TlYBr4 (C2/m) by r²SCAN+rVV10 => Y–Br nearest-neighbor distance 2.75 Å, Tl–Br nearest-neighbor distance 3.30 Å
Ga2Au4Mg2Sr3 (No. 164) by r²SCAN => perceptual lightness L* 86, CIELAB a* -4, CIELAB b* -1, colour coordinate C* (CIELAB) 4
Y3NiIn3Si2 (P-62m) by r²SCAN => Re(ε) at 633 nm 9.8, ε2 at 633 nm 19
MoFe3Ba4O12 (No. 123) by r²SCAN+U shifted to the HSE06 gap => computed offset of the absorption onset above the band gap 0.37 eV, direct absorption edge (α = 10 μm⁻¹) 1.68 eV, direct absorption coefficient at 589 nm 19 per μm, photovoltaic efficiency limit of a 0.5 μm film from direct optical transitions 21.8 %
SnRbPSe4 (No. 11) by r²SCAN+rVV10 => Vzz at the P nucleus 0.76 ×10²¹ V/m², EFG asymmetry parameter η at the P site 0.07
ThRb2CsBr8 (No. 10) by r²SCAN+rVV10 => DOS at the Fermi level (SOC included) 0.05 per eV per atom
Nb2BC (No. 63) by r²SCAN => mean atoms-in-molecules (AIM) charge on Nb 1.47 e, mean atoms-in-molecules (AIM) charge on B -1.05 e, mean atoms-in-molecules (AIM) charge on C -1.89 e
Ta2Cs3AsS11 (No. 14) by r²SCAN+rVV10 => energy above the convex hull 0.0 meV/atom, cohesive energy 4.32 eV per atom, density ρ 4.12 g/cm³, SOC-corrected formation energy -1.024 eV per atom